SrNdCuS3 (Pnma) | r2SCAN+rVV10 | bulk modulus: 58 GPa